rev-vdW-DF2 run on single Br_Si defect 5.1 Å beneath the Si-terminated PtSi(011) surface, axis convention b < a < c finished: vertical position of Br above the clean surface's outermost atoms = -5.02 Å, distance of Br from the ideal lattice position = 0.37 Å, Br–Pt nearest-neighbour distance = 2.62 Å, Br–Si nearest-neighbour distance = 3.17 Å, atoms-in-molecules (AIM) charge of bromine = -0.17 e, max. host atom displacement = 0.74 Å
RPBE on r2SCAN geometries run on CuBe (space group Pm-3m, cubic), (110) APB, R = 1/2[1-11] (remark: the same calculation in r2SCAN missed its lab check) finished: planar fault energy = 287 mJ/m²
harmonic transition-state theory on rev-vdW-DF2 run on the reaction RuH2(PF3)2* → RuH2(PF3)* + PF3* on Ru(0001) (remark: this method missed its lab check on barriers; a ligand is bound by another atom than usual; an earlier saddle may be higher) finished: log₁₀ of the forward rate constant kf (s⁻¹) at 200 °C = 8.3, log₁₀ of the forward rate constant kf (s⁻¹) at 300 °C = 9.1, log₁₀ of the forward rate constant kf (s⁻¹) at 400 °C = 9.7
HSE06 run on InGaZnO4 (space group P2/m, monoclinic), oxygen–indium divacancy (Va_O–Va_In), cation-ordered supercell, global-minimum configuration found per charge state (remark: not checked against measurements) finished: trace of the relaxation volume tensor for q = -1, EF at the VBM = 3.0 Å3, relaxation volume in charge state -1 with the Fermi level at the conduction band minimum = -0.7 Å3, sensitivity of the defect formation energy to biaxial tensile strain in the (001) plane, charge state -1, electron chemical potential at the VBM = 19 meV/%, rate of change of formation energy with axial tensile strain, stress applied along [100] only, charge -1, electron chemical potential at the valence band maximum = 42 meV/%
HSE06 ΔSCF on r2SCAN geometries run on α-quartz SiO2 (space group P3221, trigonal), S-Mg pair (S_O–Mg_Si), charge +2, atom: Mg with 4 O at 1.88 to 2.10 Å and 1 Si at 2.62 Å, part of the defect (remark: such values missed their lab check, which had only other elements; the frozen core may make Mg's shifts 10 to 20% too large) finished: Mg 2p XPS chemical shift vs. Mg on the Si site (q = -2) = 7.29 eV
r2SCAN+rVV10//rev-vdW-DF2 run on reaction CoCp(CO)2* → Co(cyclo[CCHCHCHCH])(CO)2* + H* on Si-terminated CoSi2(111) precovered with 16.1 Si per nm², simulation cell of 1.49 nm² in the surface plane (remark: the same calculation in rev-vdW-DF2 missed its lab check on clean surfaces' barriers; the barrier may be too high, as the path starts above the reactants' lowest state; the barrier may be too low, as DFT didn't follow the whole path; it binds differently on the clean surface) finished: coverage-induced shift of the transition-state energy from its clean-surface value, both relative to the gas phase = 0.91 eV
HISS run on beta-Si3N4 (space group P63/m), Pb on Si's site, net spin 1 μB at charge -1 and 0 μB at charge -2 (remark: one charge is never the lowest (negative U); it has rearranged away from the named sites; such values missed their lab check) finished: ΔE_rel at q = -1, initial geometry q = -2 = 1.40 eV, ΔE_rel at q = -2, initial geometry q = -1 = 2.85 eV
rev-vdW-DF2 run on chain-C6 adsorbed on Al-terminated Al3Ti(110), chain-C6: a chain of bare carbon atoms (remark: this method missed its lab check) finished: formation energy referenced to gas-phase CH4 and H2 = 10.11 eV
transition-state theory on rev-vdW-DF2//r2SCAN+rVV10 run on a-HfO2 with a surface OH coverage of 6.7 per nm², reaction Mo(C6H6)2 → Mo(C6H6)* + C6H6, at a gas pressure of 10 Pa, in a 1.19 nm² simulation cell (remark: this method missed its lab check on sticking probabilities; a lower path may exist; a structure isn't fully relaxed; one patch of a glass that a learned potential made; the saddle covers only part of the step; the saddle may be that of another motion) finished: log10 of the site-normalized net reaction rate in s⁻¹ at 150 °C, with competing channels neglected = -8.5, log10 of the site-normalized net reaction rate in s⁻¹ at 250 °C, with competing channels neglected = -6.8, log10 of the site-normalized net reaction rate in s⁻¹ at 350 °C, with competing channels neglected = -5.7, log10 of the site-normalized net reaction rate in s⁻¹ at 450 °C, with competing channels neglected = -4.8
r2SCAN+rVV10 run on bare RuAl (110) substrate, surface Ru atom (bonded to 6 Al and 4 Ru, and to Cl of the adsorbate; 0.1 Å above the adsorbate-free surface's top heavy atom; one of 2 alike) beside reacted AlMeCl2 (split into CH3AlCl (on Ru) and Cl (on Al and Ru)), adsorbate coverage of 1.00 per nm² (remark: other products may be lower) finished: d_min(Ru–Al) = 2.52 Å, longest Ru–Al bond length = 2.68 Å, minimum Ru–Ru bond length = 2.91 Å, largest bonded Ru–Ru distance = 3.04 Å, surface–adsorbate Ru–Cl bond length = 2.50 Å
HSE06-D3(BJ)//r2SCAN+rVV10 run on fluorinated α-Al2O3(0001), θ(F) = 15.3 nm⁻², reaction Al(OCH3)2* + F* + Si(CH3)3(OCH3)(g) → Al(OCH3)3* + SiF(CH3)3(g) at a top Al atom (originally bonded to 3 O and 3 F), lateral cell area of 1.37 nm² (remark: not checked against measurements; a state may be metastable) finished: reaction energy of ligand uptake = -0.10 eV
rev-vdW-DF2 run on *Al(CH3CH(CH2)CH3)3Cl + *RhCl2 → *Al(CH3CH(CH2)CH3)2Cl + *Rh(CH3CH(CH2)CH3)Cl2 over RhAl(110) (Al/Rh-terminated) (remark: this method puts whole depositions too far uphill; an adsorbate has partly split) finished: ΔE of reaction with adsorbates at infinite separation = -0.84 eV
r2SCAN-D4//ωB97X-D3(BJ) run on gaseous GaO2, name: gallium dioxide (remark: this method's mean absolute error is over its lab check's limit) finished: adiabatic electron affinity = 3.72 eV
r2SCAN+rVV10 run on polar orthorhombic (Pca21) ZrO2 with Sn on 18.8% of the cation sites, stress-free, one quasi-random Zr26Sn6O64 cell, lowest unconstrained path found for polarization reversal in 32 formula units (remark: not checked against measurements) finished: switching barrier Eb = 26.8 meV per formula unit
PBEsol ΔSCF on r2SCAN+rVV10 geometries run on pristine tungsten (110) substrate, C atom (bonded to 2 H and 2 C; C-C 1.52 Å; one of 3 alike) of intact adsorbed HexSH, adsorbate coverage of 0.88 per nm² (remark: its lab check passed, but had no case like this; at best metastable, as a reacted form is lower) finished: C 1s binding energy (referenced to the Fermi level, calibrated to one measured line) = 284.67 eV
PBEsol (partly with r2SCAN force constants) + T-matrix and Boltzmann transport run on c-BN, Ti replacing B (Ti_B), charge +1, defect conc. 1E20 cm-3, w/o free-carrier scattering (remark: the same calculation in r2SCAN missed its lab check on dopants that give free carriers; the defect's scattering is probably a little low; from a small supercell, whose images affect the defect strongly) finished: κ_lat at room temperature with the defect modeled as a pure force-constant perturbation = 364 W/(m K)